DFT results

sodium hafnate (#71)
functional: HSE
calculated VBM–CBM gap: 5.25 eV

NaGeReO6 (P312)
functional: HSE
calculated VBM–CBM gap: 2.89 eV

LiTlTeCl6 (P312)
functional: r²SCAN+rVV10
calculated VBM–CBM gap: 2.63 eV

WReRuGa (#216)
functional: GGA-PBE
calculated VBM–CBM gap: 0.00 eV